First-principles data

Ac2SnBr8 (space group C2/m) by r2SCAN+rVV10 → calculated band gap 2.84 eV
cubic K3Sb by HSE → calculated band gap 1.47 eV [lab value: band gap 1.4 eV (cubic, p-type photocathode)]
Bi6MgO8(SO4)2 (space group C2, #5) by HSE → calculated band gap 4.30 eV
C16H15IN2 (space group P-1, #2) by HSE → calculated band gap 2.44 eV
Na3Ag3MnCl8 (space group R-3m, #166) by r2SCAN+U → calculated band gap 3.36 eV
Ag2HgCl2F2 (space group C2/m) by HSE → calculated band gap 2.09 eV
Cs2CdV2O6Cl2 (space group Cm, #8) by HSE → calculated band gap 4.18 eV
Cs2TlVI6 (space group C2/m, #12) by HSE → calculated band gap 1.86 eV
Cs2NpF6 (space group P-3m1) by HSE → calculated band gap 4.16 eV
Ag3TaSe4 (space group P-43m) by HSE → calculated band gap 2.50 eV
Sr6In2O (space group Fm-3m, #225) by r²SCAN → calculated band gap 0.00 eV
Mg3GeN (space group Pm-3m, #221) by r²SCAN → calculated band gap 0.00 eV